1. CaZr2TeO8 [Cmmm], Ba substituting for Ca, 1 in 4: PBEsol calculated width of the largest electronic gap close to E_F 1.972 eV, calculated energy separation between the highest filled and lowest empty states 1.972 eV
2. orthorhombic ordered KTa0.5Nb0.5O3 [No. 44]: r2SCAN calculated width of the largest electronic gap close to E_F 2.507 eV, calculated energy separation between the highest filled and lowest empty states 2.507 eV; vs measured: KTa0.5Nb0.5O3 (alloy): band gap = 3.6 eV
3. orthorhombic zinc metasilicate (ZnSiO3) [No. 72]: r2SCAN+D3(BJ)-ATM calculated width of the largest electronic gap close to E_F 4.049 eV, calculated energy separation between the highest filled and lowest empty states 4.049 eV
4. inverse spinel CuGa2O4 [Imma]: r2SCAN0 calculated width of the largest electronic gap close to E_F 4.325 eV, calculated energy separation between the highest filled and lowest empty states 4.325 eV, maximum local spin moment 0.801 μ_B; vs measured: CuGa2O4 (amorphous): optical gap = 3.59 eV (film, as-deposited by RF sputtering, not crystallized, Tauc plot)
5. Pb6SSe4Te [P1], neutral S-on-Pb antisite (next to 6 Se), 36-atom cell: HISS calculated width of the largest electronic gap close to E_F 0.358 eV, calculated energy separation between the highest filled and lowest empty states 0.277 eV, net magnetic moment of the simulation cell (spin only) 2 μ_B, maximum local spin moment 0.693 μ_B
6. KAlS2 [C2]: r2SCAN calculated width of the largest electronic gap close to E_F 3.892 eV, calculated energy separation between the highest filled and lowest empty states 3.892 eV
7. NaCl-type gallium mononitride, iron-on-gallium substitution, substituted fraction x = 1/27: HSE06 (remark: doubtful) calculated width of the largest electronic gap close to E_F 1.816 eV, net magnetic moment of the simulation cell (spin only) 1.001 μ_B, maximum local spin moment 1.067 μ_B; vs measured: undoped GaN (hexagonal (C6v)): band gap = 3.5 eV (single crystal, direct)
8. Tl2Pb2Se3 [P-1], Hg substituting for Tl, 1 in 8: HSE06 calculated width of the largest electronic gap close to E_F 0.339 eV, calculated energy separation between the highest filled and lowest empty states 0.000 eV
9. monoclinic H3I3N2 [No. 11]: DD-PBE0 calculated width of the largest electronic gap close to E_F 1.633 eV, calculated energy separation between the highest filled and lowest empty states 1.633 eV
10. Al4P2AsSb [Amm2]: M08-SO calculated width of the largest electronic gap close to E_F 2.836 eV, calculated energy separation between the highest filled and lowest empty states 2.836 eV
11. rhombohedral H6Li4Ru [No. 167]: DD-r2SCANH calculated width of the largest electronic gap close to E_F 4.895 eV, calculated energy separation between the highest filled and lowest empty states 4.895 eV
12. orthorhombic HgS3Se3Zn5 [No. 25], neutral vacant selenium site (site 1 of 3), 24-atom supercell: HSEsol+SOC calculated width of the largest electronic gap close to E_F 2.260 eV, calculated energy separation between the highest filled and lowest empty states 2.260 eV
13. indium trichloride (InCl3), titanium-on-indium substitution in a sheet, substituted fraction x = 1/8: HSE06 (remark: doubtful) calculated width of the largest electronic gap close to E_F 2.810 eV
14. orthorhombic SSe5Zn6 [No. 25]: HSE06 calculated width of the largest electronic gap close to E_F 2.402 eV, calculated energy separation between the highest filled and lowest empty states 2.402 eV
15. chalcopyrite-type zinc tin diphosphide: DD-PBE0 calculated width of the largest electronic gap close to E_F 1.281 eV, calculated energy separation between the highest filled and lowest empty states 1.281 eV; vs measured: band gap = 1.6 eV (chalcopyrite, direct, approximate value)
16. In2SeS [P63mc], Al substituting for In (site 1 of 4), 1 in 24: rVV10 calculated width of the largest electronic gap close to E_F 0.215 eV, calculated energy separation between the highest filled and lowest empty states 0.215 eV